First-principles data

the chlorine-on-oxygen substitutional defect in InGaZnO₄ (amorphous) (at an O site originally bonded to Ga at 1.92 Å, Zn at 1.94 Å, Zn at 1.99 Å, Zn at 2.06 Å) was studied in r²SCAN (remark: a learned potential made the glass; not checked against measurements; one site in one model; in a larger cell the conduction band may take its electrons), where its (-1/+1) defect level below the bottom of the conduction band equals -1.32 eV.